DFT results

r2SCAN gives TiTaNb2 intermetallic (Fm-3m, cubic) a total magnetic moment per atom of 0.31 μB per atom.